When an O atom (bonded to 1 Ga and 3 Zn at 1.89 to 2.03 Å) in amorphous InGaZnO4 (cooled at 3 K/ps) (defect-free, quenched sample 4) is calculated with LAK on r2SCAN geometries (remark: such values missed their lab check; a learned potential made the glass), the ¹⁷O QCC (C_Q) is 1.77 MHz.